Q: What does PBE+D3 give for Na2CdCl4 (Pbam, No. 55)?
A: The computed bandgap energy is 3.62 eV.

Q: What does SevenNet-0 (machine-learned potential) give for Y3GaO6 (R3, No. 146)?
A: The v_t (polycrystal) is 3.287 km s⁻¹ and the Θ_D (elastic) is 459.6 K.

Q: What does GGA-PBEsol give for the (100) surface plane of GaAlP2 (Pmn21, No. 31) (7.7-Å-thick slab)?
A: The average nearest-neighbor distance is 2.321 angstrom, the geometric slab thickness excluding atomic radii is 6.184 angstrom and the min. internuclear distance is 2.294 angstrom.

Q: What does GGA-PBEsol give for the (11-20) surface plane of Cd4HgSSe4 (R3m, No. 160) (6.4-Å-thick slab)?
A: The ionization energy is 5.57 eV.

Task: estimate the DFT-LDA result for In2AlAs3 (I-4m2).
Answer: computed HOMO-LUMO gap 0.067 eV

Task: estimate the GGA-PBEsol result for the (11-20) surface plane of TaMoN2 (P3m1, No. 156) (9.2-Å-thick slab).
Answer: surface energy σ 1.31 J/m2

Q: What does r²SCAN+D3(BJ) give for a sheet of In2TeSe (Pmn21, No. 31) (1 monolayer)?
A: The formation energy is -0.49 eV atom⁻¹.

Q: What does PBE0 give for SnPb3Se4 (Pm-3m) (remark: doubtful: the run may have ended in a false, metastable or unconverged electronic or spin state)?
A: The computed bandgap energy is 0.00 eV.

Q: What does DFT-LDA give for the (11-20) surface plane of TiP-type zirconium monoarsenide (5.7-Å-thick slab)?
A: The density of states N(E) averaged over approximately E_F ± 0.2 eV is 0.517 states/eV per atom.

Q: What does r²SCAN give for Sb substituting for Ge in wurtzite SiGe (P63mc) (1 in 18)?
A: The substitution energy E_sub is 1.22 eV.

Q: What does PBE+D3(BJ) give for In2Ga6Te2SbSe5 (P3m1, No. 156) (pair arrangement: intermediate)?
A: The pair interaction energy (negative = attractive) is 0.467 eV.

Task: estimate the PBE0@PBE result for MgZnCl4 (C2/m).
Answer: computed bandgap energy 6.67 eV